Task: estimate the DFT-PBEsol result for C atom adsorption on the (0001) surface of Ru (P6₃/mmc, No. 194) (unreconstructed, with the B step (close-packed, with a triangular microfacet), on the vicinal (01-19) surface with terraces 10.5 Å wide on average, between A and B steps in turn, one C per 8.1 Å of step, with C at the step, in an hcp hollow, bonded to 2 Ru of the terrace and 1 Ru of the step's foot).
Answer: z − z(unrelaxed step edge) -1.04 Å, lateral distance from the unrelaxed step edge (positive towards the lower terrace) 2.34 Å and nearest C–Ru separation 1.94 Å

Task: estimate the r²SCAN on HSE06 geometries result for F_N in hexagonal GaN (charge +1, spin 1/2, about Cs symmetry, nucleus: N with 4 Ga at 1.91 to 1.97 Å, 3.77 Å from the atom with the most spin, mean of 2 alike) (remark: this charge is never the stable one).
Answer: ¹⁴N NQCC 0.45 MHz and site spin magnetisation (Voronoi-cell integration) 0.016 electrons